{"compound": "tetragonal TiTaN2", "space_group": "I41/amd, No. 141", "system": "Ge diffusion via vacancies, ordered alloy, substitutional on the N site, paired with a N vacancy", "method": "RPBE on r²SCAN geometries", "remark": "the same calculation in r2SCAN missed its lab check; diffusion in real samples may be far faster", "activation energy of diffusion with equilibrium vacancies, referenced to N2 [eV]": 3.58}
{"compound": "gaseous YCl2(OiPr)", "system": "name: dichloro(isopropoxo)yttrium", "method": "G0W0@ωB97X-D3(BJ)//ωB97X-D3(BJ)", "remark": "not checked against measurements", "binding energy of occupied level 19, counted from the highest, with levels of like energy grouped [eV]": 33.8}
{"compound": "gaseous InHCl2", "system": "name: dichlorohydridoindium", "method": "binary-encounter-Bethe (BEB) theory on G0W0 levels//ωB97X-D3(BJ)", "remark": "not checked against measurements", "electron energy at the ionization cross section maximum [eV]": 71}
{"compound": "m-HfO2", "system": "F dopant on an O site adjacent to a La dopant on a Hf site (FO–LaHf), charge +1, spin 1/2, on the O site with 3 Hf at a mean 2.08 Å, about C1 symmetry, nucleus: Hf with 7 O at 2.01 to 2.32 Å, 2.11 Å from the atom with the most spin", "method": "r²SCAN on HSE06 geometries", "remark": "the isotropic part lacks core polarization", "¹⁷⁷Hf Fermi contact hyperfine interaction [MHz]": -20.3, "¹⁷⁷Hf dipolar HFC A_dip (A∥ = A_iso + 2A_dip) [MHz]": 1.25}
{"compound": "InAlP2 in the P-4m2 structure with 6.25% substitution of In by Cd (6.8×10²⁰ cm⁻³)", "system": "ordered alloy phase, periodic dopants in the neutral charge state, undoped r2SCAN lattice vectors, spin-orbit effects omitted", "method": "r2SCAN", "remark": "not checked against measurements", "E_V − E_F (undoped host with the same number of holes in jellium) [eV]": 0.211}
{"compound": "cristobalite-like GeSe2", "space_group": "I-42d, No. 122", "system": "C dopant on a Se site (CSe)", "method": "r²SCAN+rVV10", "nearest-neighbour C–Se distance, charge state +2 [Å]": 1.79, "displacement of C from the lattice site in charge state +2 [Å]": 1.16, "nearest-neighbour C–Se distance, charge state +1 [Å]": 1.87, "displacement of C from the lattice site in charge state +1 [Å]": 1.08}
{"compound": "InGaZnO4 (R3m) containing 1.4×10²¹ cm⁻³ of As_Zn defects (11.1% of Zn sites)", "system": "crystal with Ga and Zn in separate layers, periodic array of neutral dopants, at the undoped r2SCAN lattice, site symmetry 1", "method": "r2SCAN", "remark": "not checked against measurements; the cell's shape limits the site symmetry; another form is close in energy, and other methods may prefer it", "average bond length around As [Å]": 2.044, "shortest distance from As to an atom in its first coordination shell [Å]": 1.841, "longest As nearest-neighbor bond length [Å]": 2.630, "shift of As away from its nominal lattice site [Å]": 0.12, "average bond length of the replaced host atom before doping [Å]": 1.987}
{"compound": "bare InAs(111)B surface in its (2×2) phase", "system": "reaction SiH4(g) → SiH3* + H* (dissociative adsorption) at two atoms of one trimer (bare As and bare As), surface cell area 1.92 nm²", "method": "HSE06-D3(BJ)//r²SCAN+rVV10", "remark": "not checked against measurements; other bonds change too", "reaction energy ΔE, separated reactants → product [eV]": 0.87}
{"compound": "breakdown of Ti(NH2)(HI)I2 already adsorbed on N/Ti-terminated TiN(100) into Ti(NH2)I2* and HI*", "method": "rev-vdW-DF2", "remark": "this method missed its lab check; a bond is so stretched that an adsorbate may be little more than its pieces; no saddle was found on the path; the top lies below the separated reactants or products", "barrier along the proposed path, relative to the adsorbed reactant [eV]": 0.03}
{"compound": "(101) face of α-cristobalite SiO2 carrying 4.9 NH2 per nm²", "system": "etch step (*O)3SiF + HF(g) + NH3(g) → (*O)2SiF2 + *OH + NH3(g) (HF breaking the Si-O back bond, with NH3 as the proton's relay), 1.63 nm² supercell", "method": "RPBE//r²SCAN+rVV10", "remark": "not checked against measurements; a better way to the gas may need less; the surface is metastable, as it has a lower form", "energy required to desorb the volatile reaction product [eV]": -0.14}
{"compound": "orthorhombic Co2Si", "space_group": "Pnma, No. 62", "system": "randomly located oxygen interstitial defects (O_i), defect-to-lattice-site ratio 12.0:100, initial spin moments aligned parallel", "method": "PBEsol", "root-mean-square displacement of atoms from their ideal lattice positions [Å]": 0.19, "max. principal strain vs. ideal crystal of equal volume, any cell, ±2 % points [%]": 2.9, "mean number of silicon neighbours around an interstitial": 2, "mean number of cobalt neighbours around an interstitial": 3.9}
{"compound": "HfO2:(Ga,V) in the polar Pca2₁ phase, on 9.38% and 9.38% of cation sites respectively", "system": "unstressed, one Hf26Ga3V3O64 special quasi-random structure, single-domain, long axis labelled 1, positive 3 along the polarization relative to the fluorite parent phase", "method": "r2SCAN", "remark": "not checked against measurements; functionals disagree widely", "piezoelectric modulus e33 [C m⁻²]": -2.71}